First-principles data

V_O near the interfaces of SiO2 on polar-terminated GaN, 0.7 Å deep in a-SiO2 on Ga-face GaN (0001), interface 1, 2 Ga + 1 Si neighbours | HISS (remark: one site in one model; a metastable level in HSE06; the same calculation in HSE06 missed its lab check) | transition level above valence band of GaN (+2/+1): 2.51 eV | transition level above valence band of GaN (+1/0): 1.96 eV
interstitial hydrogen close to the interface between Al2O3 and GaN(0001), 0.8 Å into GaN from interface 2, N face (000-1) of GaN against Al2O3, bonded to 1 N at charge +1 and to 3 Al at charge -1 | r²SCAN (remark: one site in one model; a metastable level in HSE06; the H stays a proton, with its electrons on the stack's own atoms; its depth differs with its charge; the same calculation in HSE06 missed its lab check) | transition level above valence band of GaN (0/-1): 0.77 eV
N-Si2 dangling bond near the polar GaN/Si3N4 interfaces, a-Si3N4/GaN(0001) Ga-face, interface 1, 3.3 Å into the a-Si3N4 | HISS (remark: one site in one model; one charge is only metastable; the glass itself may hold the carrier; the same calculation in HSE06 missed its lab check) | transition level above valence band of GaN (+1/0): 0.32 eV
near-interface H_i at the GaN(0001)/pseudomorphic Al0.25Ga0.75N interface, 0.1 Å into the Al0.25Ga0.75N from interface 2, the N face, (000-1), of GaN against Al0.25Ga0.75N, bonded to 1 Ga + 1 N at charge +1, bonded to 1 Al + 2 Ga at charge -1 | TASK (remark: one site in one model; one charge is only metastable; the same calculation in HSE06 missed its lab check) | transition level above valence band of GaN (+1/0): 3.32 eV
N vacancy near the interface of Al0.5Ga0.5N strained in-plane to the GaN(0001) lattice, d = 1.0 Å into Al0.5Ga0.5N from interface 1, (0001) Ga-face of GaN abutting Al0.5Ga0.5N, NN: 1 Al + 3 Ga | HSE (remark: one site in one model; a metastable level; this method missed its lab check) | transition level above valence band of GaN (+3/+2): 0.50 eV | transition level below conduction band of GaN (+3/+2): 2.71 eV | transition level above valence band of Al0.5Ga0.5N (+3/+2): 0.84 eV | transition level below conduction band of Al0.5Ga0.5N (+3/+2): 3.31 eV | transition level above valence band of GaN (+2/+1): 0.43 eV | transition level below conduction band of GaN (+2/+1): 2.78 eV
N dangling bond (backed by three Ga) with S in place of the N near the interface of Al2SiO5 on GaN(0001), at a depth of 1.2 Å in GaN, measured from interface 2 between its N face (000-1) and Al2SiO5 | HSE (remark: one site in one model; one charge is only metastable; this method missed its lab check) | transition level above valence band of GaN (+2/+1): -0.16 eV